Calculated properties

crystal & symmetry & case & functional & remark & result \\
\hline
tetragonal ordered AlP0.8Sb0.2 & I-4 & - & RPBE & - & hole effective mass (harmonic mean over directions) 0.339 m₀ \\
trigonal Cd2ZnI6 & P-3m1 & - & PBE+D3(BJ) & doubtful & hole effective mass (harmonic mean over directions) 1.976 m₀ \\
orthorhombic Al5B2P7 & Imm2 & ε_biax = -1.5% in the (001) plane & DFT-PBEsol & - & hole effective mass (harmonic mean over directions) 0.415 m₀; elastic strain energy 4.303 meV atom⁻¹; mean biaxial stress (tension positive) -2.626 GPa \\
tetragonal Pb9TiO11 & P4 & (001) plane strained biaxially by -2.25%, remaining dimensions unchanged & DFT (LDA) & - & hole effective mass (harmonic mean over directions) 1.445 m₀ \\
trigonal BeZnSeTe & P3m1 & ε_biax = +3% in the (0001) plane & RPBE & - & hole effective mass (harmonic mean over directions) 0.306 m₀; elastic strain energy 12.76 meV atom⁻¹; mean biaxial stress (tension positive) 2.773 GPa \\
BiSeBr & Pnma & - & DFT (LDA) & doubtful & hole effective mass (harmonic mean over directions) 0.595 m₀ \\
rhombohedral lithium aluminum selenide & R-3m & - & PBE+D3(BJ) & - & hole effective mass (harmonic mean over directions) 0.482 m₀ \\
α-gallium oxide & R-3c & - & DFT-PBEsol & - & hole effective mass (harmonic mean over directions) 1.375 m₀ \\
monoclinic Ge4S2SeTe & Cm & - & rev-vdW-DF2 & - & hole effective mass (harmonic mean over directions) 0.493 m₀; E_rel (reference: Pm ordering, 22% unlike pairs) -0.161 meV atom⁻¹ \\
rhombohedral barium titanate & R3m & (0001) plane strained biaxially by +3%, remaining dimensions unchanged & DFT-PBEsol & doubtful: the result may have an error that comes from the set-up or the analysis & hole effective mass (harmonic mean over directions) 1.341 m₀ \\
Pb3ZnSeTe3 & R3m & - & AM05 & - & hole effective mass (harmonic mean over directions) 0.518 m₀ \\
alpha-Sr3P2O8 & - & ε_biax = +1.6% in the (0001) plane & DFT (LDA) & - & hole effective mass (harmonic mean over directions) 1.897 m₀; elastic strain energy 3.410 meV atom⁻¹; mean biaxial stress (tension positive) 3.044 GPa \\
rhombohedral Ba2SbTaO6 & R-3 & - & DFT-PBE & doubtful & hole effective mass (harmonic mean over directions) 0.344 m₀ \\
monoclinic ordered AlP0.2As0.8 & Cm & - & DFT-PBEsol & - & hole effective mass (harmonic mean over directions) 0.257 m₀ \\
InGaAlN3 & Cm & - & DFT-PBEsol & doubtful & hole effective mass (harmonic mean over directions) 0.388 m₀ \\
tetragonal Ba2TiSnO6 & P4/mmm & - & PBEsol+U & doubtful & hole effective mass (harmonic mean over directions) 1.082 m₀ \\
trigonal ordered Cd0.25Zn0.75S & P3m1 & uniaxial strain ∥ [1-100]: +2.4% & DFT-PBE & - & hole effective mass (harmonic mean over directions) 0.482 m₀ \\
monoclinic MgCd2Zn3O6 & Cm & ε_biax = +1.2% in the (100) plane & DFT-PBEsol & - & hole effective mass (harmonic mean over directions) 0.387 m₀; elastic strain energy 1.459 meV atom⁻¹; mean biaxial stress (tension positive) 1.578 GPa \\
hexagonal Bi2InGaO6 & P-6m2 & - & DFT-PBE & - & hole effective mass (harmonic mean over directions) 1.384 m₀ \\
RbLiO & P63/mmc & - & SCAN & - & hole effective mass (harmonic mean over directions) 1.669 m₀ \\
monoclinic SnSi5Ge6 & C2 & (010) plane strained biaxially by +2%, remaining dimensions unchanged & DFT-PBEsol & doubtful: the gap is so narrow that the bands may be inverted & hole effective mass (harmonic mean over directions) 0.087 m₀ \\
orthorhombic HfZrTi2O8 & C222 & ε_biax = +4.5% in the (001) plane & DFT-PBE & doubtful & hole effective mass (harmonic mean over directions) 2.097 m₀ \\
AlB3N4 & Imm2 & - & GFN1-xTB (tight binding) & doubtful: it relaxed to a cell whose proportions differ from the given one's by over 8% & hole effective mass (harmonic mean over directions) 1.353 m₀ \\
tetragonal barium oxide & P4/nmm & - & PBE+D3(BJ) & - & hole effective mass (harmonic mean over directions) 1.740 m₀ \\